Calculated properties

* ordered Sr2.5Ca0.5Mg2 (P4/mmm): r2SCAN meta-GGA dNN(Sr–Mg) 3.62 Å, dNN(Sr–Ca) 4.12 Å
* Ba2SrCr2O8 (P1): r2SCAN+U stiffness coefficient c24 8.0 GPa, stiffness coefficient c25 3.3 GPa, stiffness coefficient c26 1.3 GPa, stiffness coefficient c34 2.5 GPa, stiffness coefficient c35 -1.0 GPa, stiffness coefficient c36 0.6 GPa